Relaxed structures from a DFT study of interstitial O near the interface of amorphous Al2O3 on monolayer MoS2

They can include metastable forms and reference structures, such as a clean host or a free molecule. Learned potentials proposed many of the starting structures, and made any amorphous part.

A periodic cell (Al60H8Mo16O95S32), relaxed in r2SCAN+rVV10:
211
Lattice="12.6898 0 0 0 10.9897 0 0 0 19.6064" pbc="T T T"
S 4.505 6.362 1.443
S 6.111 9.138 1.45
S 1.33 0.899 1.52
S 4.524 0.896 1.456
S 7.689 0.887 1.476
S 10.849 0.896 1.502
S 2.929 3.647 1.481
S 6.101 3.634 1.459
S 9.275 3.631 1.478
S 12.425 3.649 1.513
S 1.323 6.378 1.481
S 7.684 6.378 1.463
S 10.854 6.388 1.484
S 2.914 9.133 1.486
S 9.271 9.138 1.47
S 12.416 9.135 1.498
Mo 2.938 0.005 3.027
Mo 1.346 2.738 3.049
Mo 4.522 2.721 3.024
Mo 7.681 2.725 3.028
Mo 2.926 5.48 3.03
Mo 6.086 5.462 3.017
Mo 9.269 5.463 3.031
Mo 1.306 8.2 3.033
Mo 4.543 8.191 3.001
Mo 7.683 8.222 3.013
Mo 10.838 8.217 3.045
Mo 6.094 10.961 3.026
Mo 9.265 10.959 3.045
Mo 10.848 2.723 3.061
Mo 12.44 5.48 3.056
Mo 12.429 10.964 3.058
S 2.94 9.121 4.473
S 1.339 0.901 4.586
S 4.518 0.894 4.593
S 7.672 0.892 4.59
S 10.84 0.889 4.617
S 6.095 3.64 4.587
S 9.254 3.642 4.602
S 12.451 3.643 4.607
S 2.947 3.654 4.584
S 1.342 6.391 4.612
S 4.516 6.387 4.585
S 7.672 6.385 4.566
S 10.836 6.383 4.601
S 6.096 9.124 4.579
S 9.249 9.125 4.597
S 12.427 9.125 4.61
O 2.967 9.108 5.953
H 1.851 10.983 6.621
H 8.184 6.997 6.775
H 8.613 1.706 6.926
H 2.944 2.539 7.341
O 11.127 3.759 7.274
O 1.979 2.866 7.386
O 2.008 0.188 7.552
O 9.115 1.781 7.742
O 11.419 6.781 7.747
O 8.314 7.096 7.733
O 10.333 9.369 7.68
O 12.059 0.897 7.811
O 4.475 2.29 7.79
O 0.505 9.116 7.895
Al 10.868 2.244 8.027
O 6.425 4.811 8.006
O 3.654 5.052 8.067
O 0.835 5.563 8.066
Al 11.771 5.071 8.174
Al 10.011 7.773 8.224
Al 11.77 10.119 8.242
Al 1.028 1.58 8.285
Al 0.527 7.361 8.339
Al 5.037 3.853 8.407
Al 2.017 4.333 8.428
O 2.469 7.784 8.404
Al 2.273 9.594 8.446
O 4.328 10.143 8.44
Al 6.9 6.32 8.632
O 5.395 7.386 8.597
Al 4.944 0.856 8.695
Al 3.744 6.662 8.782
O 6.609 1.335 9.137
O 0.225 3.011 9.252
Al 8.361 1.682 9.405
Al 5.283 8.977 9.385
O 2.031 1.371 9.733
O 10.418 2.196 9.769
O 11.319 4.981 9.898
O 9.868 7.452 9.928
O 12.661 7.53 10.037
O 11.792 10.192 10.039
O 2.445 4.064 10.118
O 9.075 0.242 10.174
O 5.043 3.663 10.208
O 1.907 9.9 10.238
O 7.353 6.439 10.34
O 6.635 9.587 10.275
O 4.6 0.818 10.497
O 3.515 6.41 10.544
Al 1.431 2.757 10.652
O 7.774 2.819 10.659
Al 11.548 3.324 10.677
Al 10.823 0.507 10.792
Al 11.276 6.564 10.758
Al 2.874 0.393 10.941
Al 5.972 2.172 10.868
O 4.391 8.829 10.903
Al 0.324 9.074 10.916
Al 3.789 4.714 11.135
Al 7.965 10.327 11.137
Al 8.697 7.378 11.343
O 12.235 1.449 11.386
Al 3.176 7.801 11.644
O 0.308 3.57 11.837
Al 6.594 5.861 11.813
Al 5.367 10.2 11.765
O 8.922 9.062 11.879
O 6.791 0.424 12.018
O 2.313 1.935 12.142
Al 8.59 3.371 12.086
O 10.328 3.692 12.062
O 9.969 6.406 12.101
O 1.514 8.171 12.144
O 5.077 5.22 12.336
O 12.308 5.968 12.284
O 11.812 8.704 12.355
O 3.649 10.622 12.426
O 10.317 0.085 12.52
O 5.605 2.532 12.638
O 2.635 4.643 12.652
O 7.457 4.562 12.708
O 7.493 7.043 12.774
Al 0.429 1.866 12.878
Al 0.756 4.719 13.118
Al 10.692 5.137 13.098
Al 10.304 9.374 13.08
O 8.533 2.058 13.23
Al 0.2 7.436 13.152
O 5.948 9.271 13.202
O 3.757 7.382 13.334
Al 6.808 1.495 13.639
Al 2.927 2.959 13.633
O 1.093 0.297 13.697
Al 10.039 1.317 13.717
Al 5.825 4.063 13.714
Al 2.837 0.083 13.859
Al 3.139 5.849 14.038
O 11.722 1.813 14.107
Al 7.859 5.963 14.129
O 1.204 3.124 14.154
O 1.31 6.147 14.17
Al 4.648 8.652 14.181
O 11.925 4.606 14.333
O 9.384 5.026 14.332
O 4.071 4.12 14.513
O 9.189 8.892 14.503
O 3.429 1.532 14.675
O 11.833 7.411 14.689
O 6.674 0.16 14.822
O 6.3 5.495 14.837
Al 7.223 9.386 14.774
O 6.599 2.861 14.851
O 3.386 9.754 14.926
O 11.419 10.013 14.903
Al 12.665 0.227 15.054
O 9.498 0.695 15.23
Al 12.329 3.088 15.403
O 5.759 8.485 15.517
Al 12.478 5.904 15.689
O 8.211 6.806 15.746
O 3.385 6.109 15.844
Al 9.866 7.39 15.784
Al 12.274 8.642 15.998
Al 9.753 10.062 16.048
Al 9.65 4.601 16.064
O 0.894 9.881 16.123
O 0.251 1.535 16.247
O 10.544 3.073 16.266
Al 4.161 4.57 16.275
Al 3.803 1.671 16.42
O 10.746 5.932 16.426
O 0.41 4.373 16.502
Al 2.609 9.769 16.505
O 7.969 9.871 16.455
Al 6.756 3.007 16.614
Al 6.838 5.764 16.621
Al 6.795 0.272 16.66
Al 9.576 1.653 16.699
O 0.701 7.263 16.651
O 3.09 3.249 16.849
O 8.077 4.38 16.814
O 10.637 8.616 16.789
O 5.457 1.564 16.901
O 5.646 4.343 17.089
Al 2.372 6.86 17.134
O 2.734 0.435 17.233
O 7.886 1.691 17.168
Al 5.309 8.331 17.209
O 3.372 8.39 17.332
O 10.272 0.248 17.508
Al 1.705 4.061 17.628
Al 1.074 1.016 17.686
O 6.075 6.913 17.711
O 5.666 10.05 17.706
H 11.085 0.103 18.035
O 2.357 5.526 18.232
H 5.091 10.526 18.315
O 0.005 0.012 18.579
O 1.211 2.6 18.567
H 0.184 10.256 19.156
H 0.594 2.721 19.308

A periodic cell (Al60H8Mo16O95S32, charge -1, net moment 1 μB), relaxed in r2SCAN+rVV10:
211
Lattice="12.6898 0 0 0 10.9897 0 0 0 19.6064" pbc="T T T"
S 3.887 1.576 1.535
S 2.286 4.307 1.542
S 5.476 4.318 1.535
S 0.718 7.068 1.467
S 3.907 7.072 1.51
S 7.068 7.071 1.544
S 2.294 9.818 1.543
S 5.477 9.822 1.541
S 0.675 1.575 1.633
S 7.06 1.572 1.553
S 10.227 1.567 1.564
S 8.646 4.316 1.552
S 11.813 4.332 1.554
S 10.224 7.073 1.557
S 8.646 9.815 1.557
S 11.771 9.806 1.583
Mo 11.796 0.65 3.14
Mo 2.311 0.679 3.108
Mo 5.466 0.661 3.103
Mo 8.639 0.654 3.118
Mo 0.707 3.426 3.13
Mo 3.889 3.405 3.096
Mo 7.054 3.406 3.107
Mo 10.221 3.402 3.117
Mo 5.478 6.148 3.089
Mo 8.636 6.141 3.108
Mo 2.296 6.168 3.059
Mo 11.857 6.189 3.1
Mo 0.698 8.849 3.091
Mo 3.895 8.891 3.082
Mo 7.058 8.904 3.105
Mo 10.213 8.891 3.132
S 0.767 7.067 4.623
S 3.889 7.063 4.638
S 2.296 9.796 4.619
S 0.707 1.58 4.679
S 3.888 1.58 4.66
S 7.047 1.576 4.671
S 10.222 1.577 4.679
S 5.465 4.322 4.658
S 8.638 4.317 4.674
S 2.31 4.352 4.651
S 11.814 4.358 4.653
S 7.05 7.068 4.657
S 10.22 7.059 4.678
S 5.46 9.813 4.655
S 8.63 9.813 4.685
S 11.815 9.796 4.688
O 1.021 7.055 6.102
H 1.899 10.74 6.592
H 8.228 7.059 6.781
H 8.736 1.66 6.956
H 3.112 2.344 7.335
O 11.286 3.527 7.306
O 2.152 2.676 7.382
O 2.16 10.983 7.491
O 11.521 6.527 7.709
O 8.436 6.952 7.723
O 10.465 9.153 7.689
O 12.2 0.69 7.813
O 9.248 1.588 7.765
O 4.651 2.118 7.797
O 0.642 8.979 7.917
Al 11.007 2.021 8.036
O 6.607 4.618 7.999
O 3.833 4.88 8.042
O 0.982 5.335 8.115
Al 0.649 7.161 8.107
Al 11.93 4.849 8.188
Al 10.154 7.547 8.199
Al 11.887 9.926 8.247
Al 1.181 1.386 8.261
O 2.676 7.655 8.301
Al 5.213 3.679 8.397
Al 2.207 4.152 8.403
O 4.521 9.99 8.388
Al 2.372 9.425 8.465
Al 7.057 6.136 8.615
O 5.565 7.208 8.558
Al 5.12 0.685 8.688
Al 3.903 6.503 8.732
O 6.776 1.163 9.152
O 0.386 2.778 9.268
Al 5.451 8.808 9.328
Al 8.526 1.49 9.426
O 2.209 1.161 9.699
O 10.582 1.977 9.786
O 11.479 4.756 9.909
O 10.028 7.216 9.904
O 0.132 7.325 9.924
O 11.93 9.989 10.043
O 2.64 3.85 10.086
O 9.237 0.043 10.18
O 5.236 3.495 10.203
O 6.795 9.406 10.243
O 2.06 9.709 10.238
O 7.508 6.235 10.328
O 4.767 0.632 10.491
O 3.679 6.224 10.496
Al 1.622 2.554 10.628
O 7.952 2.631 10.675
Al 11.733 3.102 10.677
Al 11.471 6.362 10.718
Al 10.985 0.307 10.801
O 4.551 8.654 10.838
Al 3.041 0.2 10.929
Al 6.146 1.99 10.866
Al 0.473 8.837 10.853
Al 3.967 4.53 11.104
Al 8.121 10.122 11.121
Al 8.874 7.152 11.317
O 12.394 1.238 11.406
Al 3.343 7.627 11.585
Al 5.533 10.007 11.725
O 0.502 3.358 11.828
Al 6.764 5.655 11.809
O 9.081 8.845 11.84
O 6.958 0.237 12.001
O 2.49 1.72 12.118
Al 8.779 3.173 12.098
O 10.52 3.479 12.069
O 10.163 6.207 12.092
O 1.676 7.957 12.087
O 5.237 5.041 12.344
O 12.505 5.759 12.263
O 11.977 8.469 12.32
O 3.818 10.402 12.396
O 10.487 10.85 12.528
O 5.768 2.345 12.637
O 2.834 4.419 12.611
O 7.632 4.359 12.698
O 7.682 6.836 12.757
Al 0.624 1.662 12.871
Al 10.461 9.135 13.016
Al 0.966 4.513 13.1
Al 10.896 4.935 13.079
Al 0.4 7.226 13.126
O 8.723 1.847 13.228
O 3.948 7.211 13.248
O 6.136 9.077 13.159
Al 6.989 1.299 13.624
Al 3.134 2.765 13.626
O 1.291 0.097 13.703
Al 10.235 1.108 13.717
Al 5.985 3.87 13.741
Al 3.034 10.862 13.836
Al 3.399 5.647 13.963
O 11.919 1.609 14.112
O 1.405 2.916 14.143
Al 8.062 5.751 14.104
O 1.541 5.932 14.138
Al 4.849 8.437 14.143
O 12.134 4.41 14.323
O 9.582 4.806 14.309
O 4.231 3.951 14.54
O 9.408 8.675 14.475
O 3.663 1.318 14.62
O 12.079 7.22 14.681
Al 7.432 9.188 14.75
O 6.782 2.655 14.839
O 6.506 5.3 14.808
O 6.887 10.947 14.803
O 3.592 9.542 14.897
O 11.633 9.823 14.945
Al 0.187 0.032 15.068
O 9.709 0.501 15.239
Al 12.524 2.888 15.397
O 5.973 8.295 15.48
Al 12.685 5.703 15.669
O 3.702 6.062 15.705
O 8.412 6.594 15.726
Al 10.053 7.195 15.783
Al 9.834 4.405 16.049
Al 12.489 8.443 15.999
Al 9.991 9.865 16.032
O 1.117 9.672 16.124
O 0.465 1.343 16.256
O 10.743 2.884 16.262
Al 4.041 1.466 16.361
Al 4.235 4.47 16.401
O 10.944 5.734 16.393
O 8.201 9.667 16.424
O 0.602 4.177 16.509
Al 2.835 9.584 16.485
Al 7.023 0.069 16.645
Al 6.929 2.804 16.603
Al 7.007 5.548 16.585
Al 9.789 1.459 16.708
O 0.933 7.038 16.651
O 3.26 2.984 16.771
O 8.254 4.174 16.791
O 10.845 8.403 16.785
O 5.679 1.351 16.884
O 5.802 4.143 17.044
Al 2.644 6.7 16.997
O 2.977 0.237 17.184
O 8.095 1.495 17.159
Al 5.527 8.133 17.174
O 3.599 8.217 17.317
O 10.518 0.055 17.499
Al 1.92 3.81 17.58
Al 1.336 0.826 17.672
O 6.261 6.702 17.672
O 5.911 9.836 17.685
O 2.874 5.221 17.902
H 11.282 10.887 18.083
H 5.386 10.279 18.361
O 1.479 2.398 18.565
O 0.336 10.804 18.628
H 0.617 10.134 19.252
H 1.033 2.371 19.435

A periodic cell (Al60H8Mo16O95S32, charge -1, net moment 1 μB), relaxed in r2SCAN+rVV10:
211
Lattice="12.6898 0 0 0 10.9897 0 0 0 19.6064" pbc="T T T"
S 7.543 0.973 1.54
S 10.733 0.977 1.544
S 2.813 3.745 1.549
S 5.964 3.722 1.526
S 9.139 3.714 1.52
S 12.316 3.725 1.537
S 1.214 6.491 1.543
S 4.375 6.478 1.532
S 7.543 6.472 1.515
S 10.723 6.478 1.514
S 2.8 9.22 1.507
S 5.954 9.23 1.534
S 9.135 9.234 1.515
S 1.24 0.964 1.605
S 4.366 0.966 1.563
S 12.319 9.221 1.561
Mo 2.802 0.001 3.141
Mo 5.965 0.058 3.108
Mo 9.138 0.062 3.093
Mo 12.308 0.065 3.114
Mo 1.227 2.836 3.104
Mo 4.39 2.828 3.103
Mo 7.552 2.815 3.086
Mo 10.728 2.814 3.093
Mo 2.8 5.57 3.1
Mo 5.965 5.551 3.084
Mo 9.14 5.552 3.065
Mo 12.301 5.561 3.083
Mo 1.241 8.326 3.113
Mo 4.363 8.309 3.101
Mo 7.556 8.311 3.07
Mo 10.703 8.302 3.08
S 9.139 3.734 4.641
S 12.323 3.738 4.636
S 7.556 6.475 4.615
S 10.707 6.471 4.627
S 9.128 9.217 4.642
S 1.199 1 4.67
S 4.389 0.985 4.675
S 7.556 0.985 4.654
S 10.719 0.989 4.659
S 2.808 3.749 4.657
S 5.976 3.731 4.655
S 1.194 6.473 4.661
S 4.39 6.469 4.661
S 2.802 9.178 4.668
S 5.979 9.211 4.657
S 12.284 9.215 4.653
O 2.872 9.044 6.186
H 2.56 0.271 6.793
H 8.148 6.948 6.762
H 8.683 1.514 6.959
O 11.175 3.596 7.282
H 3.073 2.417 7.434
O 2.086 2.673 7.497
O 2.105 0.05 7.611
O 11.37 6.614 7.73
O 8.305 7.015 7.721
O 0.35 8.898 7.719
O 10.275 9.269 7.716
O 9.207 1.633 7.755
O 4.6 2.219 7.782
O 12.146 0.761 7.855
Al 10.941 2.086 8.013
O 6.452 4.74 7.98
Al 2.067 9.279 8.005
O 3.642 4.92 8.101
O 0.799 5.367 8.083
O 4.953 10.155 8.089
Al 11.743 4.921 8.182
O 2.376 7.525 8.231
Al 9.991 7.653 8.21
Al 11.733 10.001 8.224
Al 0.459 7.152 8.275
Al 1.116 1.416 8.408
Al 5.073 3.795 8.414
Al 1.993 4.157 8.516
O 5.407 7.298 8.549
Al 5.249 0.807 8.59
Al 6.908 6.238 8.626
Al 3.748 6.566 8.716
O 6.789 1.404 9.18
Al 5.465 8.954 9.215
O 0.379 2.891 9.33
Al 8.538 1.694 9.46
O 10.508 2.13 9.765
O 2.039 1.126 9.924
O 11.343 4.857 9.914
O 9.869 7.351 9.917
O 1.893 9.578 9.872
O 12.623 7.409 9.973
O 11.848 10.128 10.022
O 9.167 0.198 10.2
O 5.14 3.641 10.219
O 2.545 3.91 10.181
O 4.719 0.621 10.349
O 7.354 6.4 10.334
O 6.731 9.468 10.308
O 3.566 6.382 10.498
Al 3.059 10.814 10.536
O 4.31 8.958 10.607
O 7.924 2.86 10.678
Al 11.653 3.228 10.724
Al 11.269 6.455 10.749
Al 10.9 0.444 10.827
Al 1.578 2.592 10.794
Al 0.337 8.943 10.816
Al 6.129 2.182 10.857
Al 3.843 4.678 11.142
Al 8.041 10.287 11.141
Al 8.716 7.35 11.342
O 12.264 1.437 11.445
Al 3.209 7.836 11.503
Al 5.435 10.244 11.612
Al 6.612 5.844 11.819
O 6.864 0.463 11.934
O 0.387 3.538 11.888
O 9.005 9.026 11.884
O 1.536 8.155 12.025
Al 8.666 3.401 12.136
O 10.415 3.648 12.118
O 9.967 6.335 12.094
O 12.325 5.945 12.285
O 11.852 8.67 12.335
O 3.588 10.522 12.255
O 2.349 1.975 12.374
O 5.09 5.221 12.362
O 10.361 0.068 12.551
O 5.686 2.537 12.614
O 7.491 4.57 12.714
O 2.671 4.673 12.655
O 7.506 7.053 12.76
Al 0.453 1.901 12.957
Al 0.807 4.745 13.142
Al 10.734 5.124 13.127
Al 0.256 7.428 13.132
O 5.95 9.341 13.075
Al 10.372 9.357 13.107
O 8.572 2.064 13.248
O 3.813 7.47 13.179
Al 2.831 0.285 13.613
Al 6.851 1.516 13.625
O 1.067 0.326 13.726
Al 10.075 1.322 13.728
Al 2.924 3.051 13.742
Al 5.825 4.065 13.754
Al 3.25 5.923 13.941
Al 7.886 5.964 14.112
O 1.384 6.22 14.11
Al 4.623 8.788 14.054
O 11.729 1.858 14.151
O 1.206 3.206 14.269
O 9.402 5.013 14.343
O 11.954 4.658 14.386
O 9.211 8.887 14.504
O 3.501 1.573 14.641
O 4.082 4.189 14.571
O 11.867 7.42 14.686
Al 7.247 9.402 14.742
O 6.713 0.17 14.784
O 6.335 5.504 14.808
O 3.375 9.896 14.77
O 6.618 2.862 14.854
O 11.423 10.023 14.894
Al 12.68 0.234 15.09
O 9.521 0.714 15.243
O 5.741 8.555 15.401
Al 12.329 3.117 15.454
Al 12.436 5.924 15.737
O 3.508 6.296 15.691
O 8.206 6.817 15.733
Al 9.84 7.425 15.801
Al 12.286 8.65 15.991
Al 9.624 4.623 16.088
O 0.898 9.879 16.094
Al 9.771 10.085 16.053
O 0.245 1.549 16.291
O 10.538 3.106 16.302
Al 3.833 1.688 16.375
Al 4.035 4.71 16.414
O 10.715 5.966 16.446
Al 2.632 9.861 16.359
O 7.983 9.881 16.433
Al 6.812 0.291 16.636
Al 6.726 3.027 16.619
O 0.368 4.412 16.591
Al 6.799 5.773 16.584
Al 9.583 1.673 16.715
O 0.711 7.253 16.664
O 3.058 3.215 16.798
O 8.046 4.402 16.825
O 10.651 8.636 16.789
O 5.474 1.577 16.892
Al 2.437 6.946 16.963
O 5.6 4.372 17.057
Al 5.292 8.377 17.094
O 2.749 0.467 17.186
O 7.889 1.711 17.16
O 3.379 8.483 17.207
O 10.287 0.263 17.515
Al 1.725 4.041 17.605
O 6.026 6.955 17.619
O 5.68 10.068 17.646
Al 1.112 1.04 17.715
O 2.678 5.468 17.887
H 11.097 0.118 18.048
H 5.097 10.529 18.259
O 0.042 0.003 18.563
O 1.249 2.627 18.609
H 0.206 10.377 19.28
H 0.645 2.739 19.361

A periodic cell (Al60H8Mo16O95S32), relaxed in r2SCAN+rVV10:
211
Lattice="12.6898 0 0 0 10.9897 0 0 0 19.6064" pbc="T T T"
S 4.403 0.941 1.549
S 7.57 0.937 1.54
S 5.985 3.681 1.527
S 9.161 3.678 1.524
S 1.226 6.436 1.537
S 4.394 6.422 1.515
S 7.564 6.431 1.514
S 10.746 6.441 1.521
S 5.989 9.195 1.52
S 9.157 9.194 1.517
S 1.239 0.944 1.593
S 10.748 0.943 1.55
S 2.83 3.699 1.552
S 12.33 3.693 1.551
S 2.807 9.192 1.579
S 12.319 9.192 1.553
Mo 5.985 0.02 3.104
Mo 9.158 0.022 3.096
Mo 12.327 0.031 3.117
Mo 2.822 0.054 3.132
Mo 1.239 2.786 3.109
Mo 4.413 2.774 3.104
Mo 7.573 2.777 3.088
Mo 10.743 2.777 3.102
Mo 2.817 5.532 3.098
Mo 5.976 5.512 3.08
Mo 9.16 5.515 3.07
Mo 12.333 5.531 3.094
Mo 4.432 8.243 3.085
Mo 1.195 8.251 3.107
Mo 7.572 8.276 3.067
Mo 10.728 8.271 3.085
S 9.155 3.698 4.649
S 12.34 3.701 4.644
S 7.572 6.436 4.612
S 10.725 6.436 4.634
S 2.824 9.151 4.576
S 9.144 9.176 4.644
S 4.416 0.948 4.679
S 7.575 0.946 4.654
S 10.735 0.95 4.664
S 1.215 0.964 4.676
S 2.83 3.708 4.656
S 5.995 3.694 4.654
S 1.219 6.433 4.67
S 4.41 6.43 4.657
S 5.998 9.171 4.652
S 12.302 9.18 4.66
O 2.889 9.048 6.065
H 8.15 6.948 6.756
H 2.832 0.298 7.003
H 8.687 1.54 6.954
O 11.176 3.62 7.264
H 3.068 2.449 7.413
O 2.081 0.046 7.549
O 2.08 2.699 7.469
O 9.212 1.657 7.75
O 11.373 6.642 7.715
O 8.302 7.026 7.713
O 0.362 8.934 7.736
O 10.279 9.285 7.686
O 12.147 0.779 7.841
O 4.586 2.214 7.771
Al 10.947 2.114 8.015
O 6.432 4.755 7.968
O 3.629 4.933 8.096
O 0.801 5.4 8.067
Al 2.063 9.322 8.095
O 4.826 10.161 8.14
Al 11.744 4.946 8.168
O 2.394 7.573 8.215
Al 9.988 7.674 8.201
Al 11.725 10.022 8.224
Al 0.457 7.181 8.272
Al 1.118 1.435 8.374
Al 5.058 3.8 8.408
Al 1.975 4.173 8.515
Al 5.223 0.811 8.615
Al 6.898 6.251 8.618
O 5.396 7.313 8.551
Al 3.738 6.578 8.721
O 6.779 1.392 9.166
Al 5.425 8.958 9.243
O 0.374 2.914 9.296
Al 8.526 1.699 9.449
O 10.507 2.146 9.762
O 2.055 1.162 9.882
O 11.34 4.878 9.897
O 9.873 7.377 9.906
O 1.894 9.617 9.924
O 12.63 7.428 9.97
O 11.841 10.139 10.016
O 9.166 0.209 10.187
O 5.117 3.629 10.206
O 2.524 3.934 10.181
O 7.36 6.412 10.319
O 6.717 9.49 10.292
O 4.716 0.643 10.378
O 3.541 6.395 10.499
Al 3.046 10.876 10.587
O 7.907 2.86 10.667
Al 11.64 3.252 10.716
Al 11.267 6.472 10.74
O 4.318 8.942 10.665
Al 10.9 0.46 10.819
Al 1.556 2.607 10.774
Al 0.325 8.958 10.833
Al 6.112 2.18 10.854
Al 3.83 4.692 11.139
Al 8.037 10.297 11.127
Al 8.717 7.365 11.332
O 12.286 1.441 11.419
Al 3.201 7.828 11.54
Al 5.434 10.24 11.636
Al 6.62 5.855 11.803
O 6.865 0.455 11.943
O 0.373 3.552 11.872
O 8.999 9.04 11.874
O 1.525 8.158 12.047
Al 8.657 3.401 12.123
O 10.404 3.659 12.101
O 9.961 6.343 12.076
O 2.344 1.987 12.343
O 5.103 5.221 12.324
O 12.315 5.957 12.274
O 11.837 8.683 12.326
O 3.594 10.544 12.287
O 10.364 0.086 12.538
O 5.69 2.536 12.608
O 7.49 4.577 12.709
O 2.652 4.706 12.667
O 7.506 7.06 12.752
Al 0.454 1.903 12.944
Al 0.783 4.749 13.133
Al 10.72 5.133 13.116
Al 0.223 7.439 13.131
O 5.943 9.331 13.094
Al 10.36 9.377 13.104
O 8.57 2.07 13.241
O 3.785 7.457 13.24
Al 6.853 1.515 13.625
O 1.07 0.331 13.723
Al 2.831 0.272 13.659
Al 10.073 1.33 13.724
Al 2.915 3.049 13.711
Al 5.851 4.069 13.712
Al 3.168 5.937 13.992
O 11.731 1.86 14.136
Al 7.878 5.98 14.113
O 1.33 6.228 14.134
Al 4.617 8.79 14.078
O 1.203 3.211 14.247
O 9.398 5.033 14.337
O 11.941 4.656 14.367
O 4.112 4.17 14.513
O 9.195 8.915 14.497
O 3.47 1.593 14.663
O 11.815 7.427 14.676
Al 7.24 9.404 14.749
O 6.699 0.174 14.787
O 6.626 2.874 14.846
O 6.323 5.511 14.816
O 3.366 9.893 14.8
O 11.427 10.026 14.875
Al 12.668 0.25 15.081
O 9.521 0.714 15.238
Al 12.338 3.13 15.442
O 5.731 8.549 15.42
Al 12.451 5.934 15.717
O 8.214 6.837 15.724
O 3.398 6.172 15.794
Al 9.867 7.42 15.774
Al 12.275 8.666 15.979
Al 9.647 4.626 16.076
O 0.879 9.913 16.132
Al 9.751 10.083 16.05
O 0.239 1.565 16.277
O 10.547 3.105 16.29
Al 4.159 4.633 16.27
Al 3.816 1.717 16.4
O 10.73 5.966 16.444
Al 2.618 9.854 16.386
O 7.967 9.889 16.441
Al 6.8 0.299 16.635
Al 6.759 3.035 16.61
O 0.392 4.421 16.556
Al 6.836 5.793 16.594
O 0.691 7.292 16.636
Al 9.588 1.677 16.706
O 3.093 3.296 16.832
O 8.074 4.412 16.819
O 10.642 8.646 16.78
O 5.468 1.596 16.889
O 5.646 4.377 17.073
Al 2.38 6.922 17.08
Al 5.287 8.378 17.114
O 2.743 0.482 17.203
O 7.893 1.713 17.158
O 3.366 8.465 17.223
O 10.282 0.267 17.515
Al 1.724 4.111 17.637
O 6.045 6.964 17.634
Al 1.096 1.054 17.699
O 5.662 10.079 17.655
H 11.089 0.13 18.051
O 2.407 5.588 18.184
H 5.054 10.557 18.23
O 0.036 0.067 18.627
O 1.249 2.642 18.588
H 0.227 10.252 19.112
H 0.627 2.751 19.325
